Calculated properties

* Ca3Au8Bi (space group R3m): r2SCAN closest Au–Au contact distance 2.77 Å, first-neighbor distance r(Ca–Au) 3.16 Å, first-neighbor distance r(Au–Bi) 3.28 Å
* rhombohedral GaS3Se4Y8 (space group R-3m, #166): r2SCAN real part ε_1 of the complex permittivity for 633 nm light -2.3, Im(ε) at 633 nm 6.2
* tetragonal BeCa3N2O (space group P4/mmm, #123): r2SCAN shifted to the HSE06 gap refractive index extrapolated to infinite wavelength 2.12, ε_inf 4.51, refractive index at 589 nm 2.23, Δn (long-wavelength limit) 0.183, optical birefringence at 589 nm 0.237, E_onset (direct absorption, α = 1/μm) 3.01 eV
* C11H14BrKN4O2Pt (space group C2/m): r2SCAN+rVV10 shifted to the HSE06 gap E_onset (direct absorption, α = 1/μm) 4.06 eV, calculated absorption edge offset above E_g 0.18 eV, E_onset (direct absorption, α = 10/μm) 4.14 eV, absorption coefficient at 589 nm from direct transitions 0.00 per μm, η_max of an ideal 0.5 μm thick solar cell (direct transitions only) 0.0 %